Formula  Space group  Case  Functional  Result
Si  No. 227  Zn on Si's site at the 30° Shockley partial, Burgers vector 1/6⟨112⟩, line along ⟨110⟩, glide plane (111), core structure: glide set, with its core atoms paired along the line, one defect per 15.4 Å of line  r2SCAN  nearest-neighbor distance of Zn in bulk, q = -1 2.34 Å; Löwdin atomic charge on Zn in the bulk (q = -1) 1.25 e; Hirshfeld moment on the Zn atom in the bulk crystal (q = -1) 0.12 Bohr magnetons
GaAs  No. 216  interstitial Zn at the perfect screw dislocation, Burgers vector 1/2⟨110⟩, line along ⟨110⟩, core structure: glide set, reconstructed with a double period, one defect per 16.0 Å of line  r2SCAN  nearest-neighbor distance of Zn in bulk, q = +2 2.51 Å; Löwdin atomic charge on Zn in the bulk (q = +2) 1.40 e
GaSb  F-43m  Zn on Ga's site at the Sb core of the 30° Shockley partial, Burgers vector 1/6⟨112⟩, line along ⟨110⟩, glide plane (111), core structure: glide set, with its core atoms paired along the line, one defect per 17.3 Å of line  r2SCAN  nearest-neighbor distance of Zn in bulk, q = -1 2.62 Å; Löwdin atomic charge on Zn in the bulk (q = -1) 1.17 e